Within r2SCAN meta-GGA, Pd₂Te₃ in R3̄m is found to have a cell volume per atom of 24.1 A^3/atom.